First-principles data

When the reaction Ir(acac)(CO)2(g) + 3/2 O2(g) → Ir(s) + 7 CO(g) + 7/2 H2(g) (acac: acetylacetonate) is calculated with ωB97M(2) with measured sublimation enthalpies (remark: the same calculation in ωB97M-V missed its lab check), the reaction enthalpy ΔH at T = 298 K is -0.31 eV. We ran ωB97M-V with measured sublimation enthalpies on the reaction Ru(dmbd)(CO)3(g) + 2 CH3CH(CH3)OH(g) → Ru(s) + 2 CH3C(CH3)O(g) + 2 CH3CCH(g) + 3 HCHO(g) (dmbd: 2,3-dimethylbutadiene) (remark: this method missed its lab check) and found that its reaction enthalpy ΔH at T = 298 K is 5.98 eV. We ran ωB97M-V with measured sublimation enthalpies on the reaction Rh(MeCp)(chd)(g) + 1/4 CH3CH2OH(g) → Rh(s) + C6H6(g) + 1/4 CH2CO(g) + 3 C2H2(g) + 2 H2(g) (chd: 1,3-cyclohexadiene) (remark: this method missed its lab check) and found that its reaction enthalpy ΔH at T = 298 K is 6.17 eV. We ran ωB97M-V with measured sublimation enthalpies on WCl₆(g) → W(s) + 3 Cl₂(g) (remark: this method missed its lab check) and found that its reaction enthalpy ΔH at T = 298 K is 5.30 eV. When the reaction MoCl5(g) + 13/4 SiH2I2(g) → MoSi2(s) + 5/4 SiCl4(g) + 13/2 HI(g) is calculated with CCSD(T) with measured sublimation enthalpies and rev-vdW-DF2's formation energy of the solid, the reaction enthalpy ΔH at T = 298 K is -2.75 eV. When the reaction TiCpCl3(g) + 5/2 [AlCl3]2(g) + 15/2 H2(g) → Al3Ti(s) + AlCp(g) + AlCl3(g) + 15 HCl(g) is calculated with ωB97M(2) with measured sublimation enthalpies and rev-vdW-DF2's formation energy of the solid (remark: the same calculation in ωB97M-V missed its lab check), the reaction enthalpy ΔH at T = 298 K is 19.21 eV. When the reaction 1/2 [RhCl(PF3)2]2(g) + 3/2 SiH2Cl2(g) → RhSi(s) + 2 PF3(g) + 1/2 SiCl2(g) + 3 HCl(g) is calculated with ωB97M(2) with measured sublimation enthalpies and rev-vdW-DF2's formation energy of the solid (remark: the same calculation in ωB97M-V missed its lab check), the reaction enthalpy ΔH at T = 298 K is 1.62 eV. When the reaction Mo(C6H6)(CO)3(g) + 3/4 CH3CH2OH(g) → Mo(s) + 5/4 C6H6(g) + 3/4 CH3CHO(g) + 3/2 CO2(g) is calculated with CCSD(T) with measured sublimation enthalpies, the reaction enthalpy ΔH at T = 298 K is -1.04 eV.